Relaxed structures from a DFT study of MoBr3 adsorbed on Si-terminated hexagonal MoSi2(10-11)

They can include metastable forms and reference structures, such as a clean host or a free molecule. Learned potentials proposed many of the starting structures, and made any amorphous part.

A slab (Br3Mo19Si42), relaxed in rev-vdW-DF2 with the first 27 atoms held:
64
Lattice="10.3614 0 0 -1.1248 10.3002 0 0 0 22.5" pbc="T T F"
Si 4.466 0.665 6
Si 9.451 2.389 6.018
Si 7.545 4.098 6
Si 2.169 5.822 6.018
Si 0.262 7.532 6
Si 5.248 9.255 6.018
Si 1.502 1.751 6.596
Si 4.58 5.184 6.596
Si 7.659 8.617 6.596
Si 7.383 1.099 7.139
Mo 5.476 2.832 7.148
Si 0.1 4.532 7.139
Mo 8.555 6.265 7.148
Si 3.179 7.965 7.139
Mo 1.273 9.699 7.148
Mo 9.818 0.487 7.717
Mo 2.536 3.92 7.717
Mo 5.614 7.354 7.717
Si 3.408 1.566 8.296
Mo 8.417 3.292 8.287
Si 6.487 4.999 8.296
Mo 1.134 6.726 8.287
Si -0.796 8.433 8.296
Mo 4.213 10.159 8.287
Si 0.491 2.657 8.839
Si 3.57 6.09 8.839
Si 6.649 9.524 8.839
Si 1.4 0.375 9.373
Si 6.357 2.079 9.416
Si 4.465 3.783 9.413
Si 9.448 5.538 9.408
Si 7.542 7.235 9.366
Si 2.182 8.968 9.39
Si 8.767 1.451 10.014
Si 1.476 4.891 10.074
Si 4.58 8.333 10.064
Si 7.373 4.225 10.496
Si 0.053 7.666 10.527
Mo 8.519 9.417 10.482
Si 4.28 0.819 10.614
Mo 2.395 2.548 10.582
Mo 5.411 5.946 10.552
Mo 6.733 0.162 11.147
Mo 9.779 3.607 11.115
Mo 2.467 7.093 11.113
Mo 8.353 6.474 11.601
Mo 1.033 9.818 11.585
Mo 5.388 3.013 11.72
Si 3.383 4.743 11.728
Si 0.209 1.234 11.806
Si 6.532 8.146 11.891
Si 7.797 2.34 12.189
Si 3.445 9.272 12.239
Si 0.374 5.933 12.262
Si 6.638 5 12.7
Si 4.459 7.046 12.672
Si 9.354 8.551 12.808
Si 8.79 0.014 12.898
Si 1.027 3.61 12.908
Si 2.477 1.326 13.064
Mo 3.199 3.43 13.794
Br 5.317 1.971 14.211
Br 4.548 5.861 14.727
Br 2.521 3.457 16.197

A slab (Br3Mo19Si42), relaxed in rev-vdW-DF2 with the first 27 atoms held:
64
Lattice="10.3614 0 0 -1.1248 10.3002 0 0 0 22.5" pbc="T T F"
Si 4.466 0.665 6
Si 9.451 2.389 6.018
Si 7.545 4.098 6
Si 2.169 5.822 6.018
Si 0.262 7.532 6
Si 5.248 9.255 6.018
Si 1.502 1.751 6.596
Si 4.58 5.184 6.596
Si 7.659 8.617 6.596
Si 7.383 1.099 7.139
Mo 5.476 2.832 7.148
Si 0.1 4.532 7.139
Mo 8.555 6.265 7.148
Si 3.179 7.965 7.139
Mo 1.273 9.699 7.148
Mo 9.818 0.487 7.717
Mo 2.536 3.92 7.717
Mo 5.614 7.354 7.717
Si 3.408 1.566 8.296
Mo 8.417 3.292 8.287
Si 6.487 4.999 8.296
Mo 1.134 6.726 8.287
Si -0.796 8.433 8.296
Mo 4.213 10.159 8.287
Si 0.491 2.657 8.839
Si 3.57 6.09 8.839
Si 6.649 9.524 8.839
Si 7.552 7.231 9.337
Si 1.401 0.39 9.367
Si 6.372 2.099 9.403
Si 4.485 3.793 9.39
Si 9.428 5.516 9.407
Si 2.16 8.966 9.384
Si 8.8 1.458 10.029
Si 1.464 4.893 10.068
Si 4.546 8.332 10.069
Mo 5.435 5.978 10.544
Si 0.062 7.663 10.523
Mo 8.493 9.401 10.478
Si 4.291 0.794 10.563
Mo 2.406 2.569 10.556
Si 7.315 4.27 10.677
Mo 2.474 7.093 11.114
Mo 6.712 0.194 11.185
Mo 9.785 3.615 11.163
Mo 8.351 6.52 11.578
Mo 1.043 9.828 11.563
Mo 5.237 2.95 11.672
Si 3.385 4.803 11.669
Si 6.509 8.233 11.657
Si 0.249 1.188 11.841
Si 7.751 2.309 12.141
Si 0.34 5.913 12.24
Si 3.485 9.242 12.276
Si 9.418 8.577 12.803
Si 3.01 1.262 12.926
Si 1.164 3.521 12.889
Si 7.699 10.283 12.917
Si 4.206 6.917 13.012
Si 6.447 6.277 13.162
Mo 3.392 3.4 13.689
Br 6.069 3.639 14.098
Br 3.232 5.961 14.964
Br 3.235 2.636 16.094

A slab (Br3Mo19Si42), relaxed in rev-vdW-DF2 with the first 27 atoms held:
64
Lattice="10.3614 0 0 -1.1248 10.3002 0 0 0 22.5" pbc="T T F"
Si 4.466 0.665 6
Si 9.451 2.389 6.018
Si 7.545 4.098 6
Si 2.169 5.822 6.018
Si 0.262 7.532 6
Si 5.248 9.255 6.018
Si 1.502 1.751 6.596
Si 4.58 5.184 6.596
Si 7.659 8.617 6.596
Si 7.383 1.099 7.139
Mo 5.476 2.832 7.148
Si 0.1 4.532 7.139
Mo 8.555 6.265 7.148
Si 3.179 7.965 7.139
Mo 1.273 9.699 7.148
Mo 9.818 0.487 7.717
Mo 2.536 3.92 7.717
Mo 5.614 7.354 7.717
Si 3.408 1.566 8.296
Mo 8.417 3.292 8.287
Si 6.487 4.999 8.296
Mo 1.134 6.726 8.287
Si -0.796 8.433 8.296
Mo 4.213 10.159 8.287
Si 0.491 2.657 8.839
Si 3.57 6.09 8.839
Si 6.649 9.524 8.839
Si 7.549 7.233 9.344
Si 1.401 0.388 9.367
Si 6.377 2.095 9.402
Si 4.493 3.783 9.379
Si 9.419 5.52 9.405
Si 2.16 8.97 9.388
Si 8.803 1.458 10.025
Si 1.428 4.895 10.067
Si 4.552 8.329 10.067
Mo 2.407 2.567 10.544
Mo 5.434 5.971 10.542
Si 0.065 7.666 10.537
Mo 8.491 9.399 10.484
Si 4.3 0.809 10.562
Si 7.325 4.265 10.69
Mo 2.479 7.107 11.131
Mo 6.717 0.185 11.191
Mo 9.781 3.622 11.155
Si 3.369 4.784 11.556
Mo 8.366 6.517 11.581
Mo 1.043 9.851 11.575
Mo 5.26 2.935 11.676
Si 6.495 8.213 11.676
Si 0.255 1.233 11.827
Si 7.772 2.309 12.137
Si 3.474 9.276 12.246
Si 0.355 5.88 12.252
Si -0.938 8.579 12.807
Si 2.983 1.355 12.899
Si 7.719 10.294 12.904
Si 4.226 6.839 12.956
Si 1.012 3.596 13.175
Si 6.46 6.255 13.163
Mo 3.435 3.539 13.552
Br 5.997 3.443 14.237
Br 3.258 5.698 15.067
Br -0.067 3.223 15.182

A slab (Br3Mo19Si42), relaxed in rev-vdW-DF2 with the first 27 atoms held:
64
Lattice="10.3614 0 0 -1.1248 10.3002 0 0 0 22.5" pbc="T T F"
Si 4.466 0.665 6
Si 9.451 2.389 6.018
Si 7.545 4.098 6
Si 2.169 5.822 6.018
Si 0.262 7.532 6
Si 5.248 9.255 6.018
Si 1.502 1.751 6.596
Si 4.58 5.184 6.596
Si 7.659 8.617 6.596
Si 7.383 1.099 7.139
Mo 5.476 2.832 7.148
Si 0.1 4.532 7.139
Mo 8.555 6.265 7.148
Si 3.179 7.965 7.139
Mo 1.273 9.699 7.148
Mo 9.818 0.487 7.717
Mo 2.536 3.92 7.717
Mo 5.614 7.354 7.717
Si 3.408 1.566 8.296
Mo 8.417 3.292 8.287
Si 6.487 4.999 8.296
Mo 1.134 6.726 8.287
Si -0.796 8.433 8.296
Mo 4.213 10.159 8.287
Si 0.491 2.657 8.839
Si 3.57 6.09 8.839
Si 6.649 9.524 8.839
Si 1.379 0.366 9.355
Si 6.382 2.123 9.4
Si 4.472 3.807 9.363
Si 9.448 5.523 9.421
Si 7.546 7.211 9.422
Si 2.151 8.963 9.399
Si 1.48 4.9 10.023
Si 4.531 8.32 10.028
Si 8.778 1.451 10.056
Si 4.278 0.837 10.518
Mo 2.346 2.55 10.479
Si 7.367 4.273 10.647
Mo 5.46 5.987 10.567
Si 0.1 7.666 10.589
Mo 8.474 9.347 10.596
Mo 6.672 0.218 11.062
Mo 9.805 3.58 11.146
Mo 2.53 7.055 11.181
Mo 5.232 3.009 11.582
Mo 1.108 9.939 11.559
Mo 8.464 6.468 11.717
Si 6.406 8.176 11.677
Si 3.215 4.621 11.803
Si 0.296 1.225 11.853
Si 7.652 2.341 12.207
Si 0.494 5.726 12.22
Si 3.485 9.347 12.175
Si 3.229 1.699 12.803
Si 8.656 0.109 12.867
Si 1.456 3.387 12.905
Si 4.295 6.83 12.934
Si -0.483 8.773 12.939
Si 5.436 4.848 13.095
Mo 7.769 8.158 13.734
Br 7.661 5.451 14.056
Br 5.122 8.143 14.814
Br 8.367 8.303 16.164

A slab (Br3Mo19Si42), relaxed in rev-vdW-DF2 with the first 27 atoms held:
64
Lattice="10.3614 0 0 -1.1248 10.3002 0 0 0 22.5" pbc="T T F"
Si 4.466 0.665 6
Si 9.451 2.389 6.018
Si 7.545 4.098 6
Si 2.169 5.822 6.018
Si 0.262 7.532 6
Si 5.248 9.255 6.018
Si 1.502 1.751 6.596
Si 4.58 5.184 6.596
Si 7.659 8.617 6.596
Si 7.383 1.099 7.139
Mo 5.476 2.832 7.148
Si 0.1 4.532 7.139
Mo 8.555 6.265 7.148
Si 3.179 7.965 7.139
Mo 1.273 9.699 7.148
Mo 9.818 0.487 7.717
Mo 2.536 3.92 7.717
Mo 5.614 7.354 7.717
Si 3.408 1.566 8.296
Mo 8.417 3.292 8.287
Si 6.487 4.999 8.296
Mo 1.134 6.726 8.287
Si -0.796 8.433 8.296
Mo 4.213 10.159 8.287
Si 0.491 2.657 8.839
Si 3.57 6.09 8.839
Si 6.649 9.524 8.839
Si 1.388 0.373 9.37
Si 6.364 2.084 9.422
Si 4.475 3.801 9.367
Si 9.455 5.546 9.436
Si 7.55 7.244 9.381
Si 2.157 8.993 9.421
Si 8.782 1.474 10.078
Si 1.476 4.901 10.103
Si 4.556 8.343 10.07
Mo 2.356 2.54 10.459
Si 7.394 4.26 10.524
Mo 5.398 5.978 10.543
Mo 8.517 9.425 10.452
Si 4.289 0.829 10.619
Si 0.065 7.68 10.618
Mo 2.484 7.075 11.074
Mo 6.726 0.179 11.188
Mo 9.816 3.597 11.182
Mo 5.281 3.025 11.588
Mo 8.345 6.499 11.621
Mo 1.054 9.94 11.619
Si 0.336 1.29 11.837
Si 3.422 4.708 11.833
Si 6.412 8.079 11.863
Si 7.685 2.4 12.226
Si 3.456 9.254 12.245
Si 0.393 5.813 12.355
Si 3.151 1.794 12.841
Si 6.563 4.979 12.754
Si 4.314 6.926 12.843
Si 9.403 8.603 12.816
Si 7.629 10.238 12.795
Si 1.376 3.535 13.031
Mo 2.422 5.737 13.922
Br 1.579 7.798 14.98
Br 0.431 3.989 15.202
Br 3.957 4.402 15.334
